With r²SCAN+rVV10, we obtain for cubic Ac2AlO6Sc (space group Fm-3m, no. 225) a density of 8.31 g/cm³, a ΔE vs. competing phases of 6 meV/atom and a cohesive energy of 7.05 eV per atom. With r²SCAN+U, we obtain for rhombohedral FeGd2MgO6 (space group R-3, no. 148) a cell volume per atom of 10.9 Å³/atom.